DFT results

rev-vdW-DF2 predicts that HF* → F* + H* on Si-terminated Mo3Si(110) with 17.7 F/nm² preadsorbed (lateral cell area: 1.35 nm²) (remark: the barrier may be too high, as the path starts above the reactants' lowest state; the surface itself rearranges; the layer rearranges into a higher form than its reference, and a lower one may exist) has a F-H bond length in the transition state (breaking bond) of 1.08 angstrom, a transition-state imaginary-mode wavenumber with immobile slab atoms, sign dropped of 462 cm^-1, a transition-state net Bader charge of the adsorbate of -0.31 e and a ZPE(TS) − ZPE(reactant state) of -0.09 eV.